Calculated properties

formula; system; functional; remark; nearest-neighbour Ar–Hf distance, charge state +2 [Å]
ferroelectric orthorhombic hafnia; Ar interstitial defect (Ar_{i}); hybrid DFT (HSE06); the guest may have taken a host atom's site; 2.44